DFT results

1. amorphous Al2O3 with 7.2 OH per nm², surface O atom (bonded to 2 Al, and to Zn of the adsorbate; 2.2 Å below the adsorbate-free surface's top heavy atom) beside the adsorbed product of the step O-H* + ZnEt2 → O-ZnEt* + C2H6, coverage 0.90 per nm²: r2SCAN+rVV10 (remark: one small patch, and a learned potential made the glass; the surface is metastable, as it has a lower form; the product may have lower forms) shortest O–Al bond length 1.78 Å, longest O–Al bond length 1.83 Å, surface–adsorbate O–Zn bond length 1.98 Å